Calculated properties

Q: What does DFT-r2SCAN give for Ca5As3 in No. 193 (remark: the magnetic order is undecided)?
A: The largest site-resolved magnetic moment is 0.06 μ_B, the magnetic polarization J is 0.05 T and the abs(P(E_F)) is 4 %.

Task: estimate the r2SCAN+rVV10 result for the (012) surface plane of cyclododecasulfur (S).
Answer: E_surf 0.14 J/m2